At the HSE06 + transition-state theory with r2SCAN prefactors level, an O vacancy in amorphous In-Zn oxide (In:Zn = 5:1) (174-atom sample no. 7) (remark: a learned potential made the glass; not checked against measurements; the highest saddle's energy is only estimated; corrected for the glass's own relaxation) shows a base-10 logarithm of the defect diffusivity in cm²/s at 100 °C in the +2 charge state of -13.9, a base-10 logarithm of the defect diffusivity in cm²/s at 200 °C in the +2 charge state of -11.2, a base-10 logarithm of the defect diffusivity in cm²/s at 300 °C in the +2 charge state of -9.4 and a base-10 logarithm of the defect diffusivity in cm²/s at 400 °C in the +2 charge state of -8.2.
According to r2SCAN+rVV10, an O vacancy near the interface of SiO2 on Si0.75Ge0.25(001) strained to Si (2.0 Å into the amorphous SiO2 from interface 1, total charge 0, reaction: Si-Si + H2 → Si-H + H-Si) (remark: one path at one site in one model; may include a change elsewhere in the stack; not checked against measurements) has a reverse activation energy of 2.32 eV.